1. monoclinic BaGa<sub>2</sub>As<sub>2</sub> [#14]: HSE06 calculated smallest direct band-gap energy E<sub>g</sub>,dir 1.83 eV, calculated fundamental gap including spin–orbit effects 1.70 eV, density 5.44 g/cm^3, decomposition energy ΔE<sub>d</sub> (compound minus competing phases) -24 meV per atom [experimental value: BaGa2As2 (phase not stated): density 5.53 g/cm³ (200 K, calculated from X-ray cell)]
2. chalcopyrite TlCuS<sub>2</sub>: r2SCAN+rVV10 density 6.28 g/cm^3, decomposition energy ΔE<sub>d</sub> (compound minus competing phases) 3 meV per atom, energy of cohesion 3.47 eV/atom, total density of states (TDOS) at E<sub>F</sub> 0.02 per eV per atom [experimental value: density 6.07 g/cm³ (chalcopyrite)]